Simulation summary

SevenNet-0 (machine-learned potential) predicts that Na2TaNbS6 (R3, #146) has an elastic constant C11 of 56.96 GPa, an elastic constant C12 of 39.21 GPa, an elastic constant C13 of 31.28 GPa, an elastic constant C33 of 62.04 GPa and an elastic constant C44 of -6.73 GPa.